| Compound | System | Theory | Remark | net Bader charge of the oxygen atom in the ground state [e] | net Bader charge of the core-ionized oxygen atom, core-hole charge included [e] |
|---|---|---|---|---|---|
| low-cristobalite SiO2 (101) facet terminated by single silanols at 4.9/nm² | surface O atom (bonded to Si, and to Ru of the adsorbate; accepting an H bond from O; 0.4 Å below the adsorbate-free surface's top heavy atom) beside the adsorbed product of the step O-H* + RuCpEt(CO)2 → O-Ru(C5H5)(CO)2* + C2H6, surface coverage 0.61 nm⁻² | r2SCAN on r2SCAN+rVV10 geometries | the product may have lower forms | -1.40 | -0.84 |